Calculated properties

Within RPBE//rev-vdW-DF2, the reaction MoH2(EtCp)2* + O* → MoH2(cyclo[C(CHCH3)CHCHCHCH])(EtCp)* + OH* on Mo(110) (remark: this method puts whole depositions too far uphill) is found to have an energy change of the surface reaction, each species adsorbed on its own of 0.84 eV.
Ru(CH$_{2}$CHCH$_{2}$)* → Ru* + CH$_{2}$CHCH$_{2}$* on the Ru(0001) surface was studied in r2SCAN+rVV10//rev-vdW-DF2 (remark: this method puts whole depositions too far uphill), where its energy change of the surface reaction, each species adsorbed on its own equals -0.15 eV.